Calculated properties

| Crystal | Space group | Case | Functional | Result |
|---|---|---|---|---|
| CaCuGe | P6̄m2 | - | G0W0@r2SCAN | lifetime of electrons at 2 eV by G0W0 6.6 fs; inelastic mean free path of electrons at 2 eV by G0W0 4.0 nm; inelastic mean free path of electrons at 5 eV by G0W0 1.0 nm; lifetime of holes at 2 eV by G0W0 3.7 fs; inelastic mean free path of holes at 2 eV by G0W0 2.2 nm |
| Sc₃InO | Pm3̄m | - | phonons alone in r2SCAN, at 300 K | mean free path of electrons at 300 K in r2SCAN, with any correction for spin-orbit coupling 4.7 nm; phonon-limited resistivity at 300 K 33.13 μΩ cm |
| Sr₃CuFe₂O₈ | Pmm2 | - | r2SCAN+U | bulk modulus 137 GPa |
| Fe2Zn | P-3m1 | - | r2SCAN+rVV10 | mean ε2 of the transitions between bands from 800 to 2500 nm 16.6; mean absorption of a small sphere in water from 700 to 1350 nm 6.7 μm² per μm³; mean absorption of a small sphere in water from 400 to 700 nm 16.2 μm² per μm³ |
| CsZnAuSe₂ | Cmme | - | r2SCAN's bands fitted to HSE06's (with spin-orbit coupling) | band gap of the bands used, in HSE06 with spin-orbit coupling 2.66 eV |
| Bi₂TeS₂ | R3m | - | AMSET without the carriers' screening of phonons (r2SCAN's bands fitted to HSE06's, with spin-orbit coupling) | mobility of electrons at 600 K by AMSET 56 cm²/(V s); peak power factor with electrons at 600 K by AMSET 4.1 μW/(cm K²); Seebeck coefficient with 10¹⁹ electrons per cm³ at 600 K by AMSET -203 μV/K; peak figure of merit with electrons at 600 K for an assumed lattice 0.19; mobility of electrons at 600 K by AMSET along the second-best axis 74 cm²/(V s); rate at which polar phonons scatter electrons in the pure crystal at 600 K 109.4 per ps |
| ordered ZnTe₀.₈Se₀.₂ | P3m1 | - | DD-r2SCANH with spin-orbit coupling | calculated band gap 1.45 eV |
| Ba₃Ti₃O₆(BO₃)₂ | P31m | - | HSE06 | calculated least direct gap 4.58 eV |
| LaHBr₂ | P6₃/mmc | temperature: 300, mass of: H, mass: 6.0 | Boltzmann equation in r2SCAN+rVV10, with H's mass set to 6 | share of the lattice thermal conductivity that is tunnelling between modes at 300 K by the Boltzmann equation in r2SCAN, with one element's mass changed 0.63 %; share of the heat-carrying phonons' scattering that is by four-phonon collisions at 300 K by the Boltzmann equation in r2SCAN, with one element's mass changed 11.0 %; free path beyond which half of the heat is carried at 300 K by the Boltzmann equation in r2SCAN, with one element's mass changed 35.6 nm; lattice thermal conductivity along a at 300 K by the Boltzmann equation in r2SCAN, with one element's mass changed 8.77 W/(m K); lattice thermal conductivity along b at 300 K by the Boltzmann equation in r2SCAN, with one element's mass changed 8.77 W/(m K); lattice thermal conductivity along c at 300 K by the Boltzmann equation in r2SCAN, with one element's mass changed 1.22 W/(m K) |
| Sc4S3 | Cmmm | - | PBEsol | resistivity at 300 K 39.5 μΩ cm |
| Ca₂Ni₃Si₅ | Ibam | - | r²SCAN | volume 15.1 Å³ per atom |
| CeFe₄Al₈ | I4/mmm | - | r²SCAN | density 4.99 g/cm³; energy above competing phases -29 meV/atom; cohesive energy 4.31 eV/atom; states at Fermi level 0.53 per eV per atom |